{"formula": "ScFe6Ga6 intermetallic", "sg": "No. 71", "xc": "r²SCAN", "net magnetization [μB/atom]": 1.00}
{"formula": "Sr2ZrTiO6", "sg": "Fm-3m", "xc": "r²SCAN", "net magnetization [μB/atom]": 0.00}